bare Mo(110), surface Mo atom (bonded to 10 Mo, and to F of the adsorbate; level with the adsorbate-free surface's top heavy atom; one of 5 alike) beside the adsorbed product of the step WF6 → WF5* + F*, coverage 0.89 per nm²
functional: r2SCAN+rVV10
remark: the product may have lower forms
smallest bond length d(Mo–Mo): 2.65 angstrom
longest Mo–Mo bond: 3.13 angstrom
Mo–F(ads) bond length: 2.28 angstrom